{"compound": "trigonal InAl₅N₆", "space_group": "No. 156", "method": "PBEsol", "lattice parameter a [Å]": 3.175, "c-axis length [Å]": 15.46, "density [g/cc]": 4.108, "mean nearest-neighbour (NN) spacing [Å]": 1.907, "smallest first-neighbour distance of aluminum [Å]": 1.876, "maximum distance from Al to its first-shell neighbors [Å]": 1.922}
{"compound": "MnClI", "system": "2D form", "method": "HSE06", "remark": "not the ground state; doubtful", "IP [eV]": 6.12}